LiNbN2 in P63/mmc / r²SCAN+rVV10 / heat of formation -1.1 eV/atom
Gd₂Sc₂OsCl₄ in Cc, #9 / r2SCAN / computed smallest valence-to-conduction band separation at the same k-point 0.72 eV
SrCoFeO₄ in Cc, #9 / r2SCAN / magnetic moment 0.1 μ_B/atom
Tl2Co2Te2Cl in Cmmm, double counting: following, kelvin: 600 / PBEsol+DMFT at 600 K / magnetic-ion PDOS normalized to the total DOS at the poorer DMFT gap edge (0 when the gap is absent or determined by a wide band) 0.0 %